| crystal | system | functional | remark | Hf-177 isotropic HFCC [MHz] | ¹⁷⁷Hf anisotropic hyperfine parameter b (A∥ = a + 2b) [MHz] |
|---|---|---|---|---|---|
| baddeleyite-type HfO2 | (F_i + H_i) complex, charge +1, spin 1/2, about C1 symmetry, nucleus: Hf with 7 O at 2.07 to 2.20 Å, 2.17 Å from the atom with the most spin | r²SCAN on HSE06 geometries | the isotropic part lacks core polarization | -18.7 | -0.77 |